Calculated properties

MgSiO<sub>3</sub> perovskite / r²SCAN / gap slope with pressure: 62.7 meV/GPa / calculated gap slope with log volume: -16.1 eV / calculated least direct gap slope with log volume: -17.2 eV / hydrostatic bulk modulus: 257 GPa [measured: bulk modulus 253 GPa (bridgmanite, X-ray diffraction)]